Simulation summary

Task: estimate the MACE-MPA-0 (machine-learned potential) result for trigonal Ir$_{2}$AlSi$_{2}$ in P$\bar{3}$m1.
Answer: formation energy -0.63 eV/atom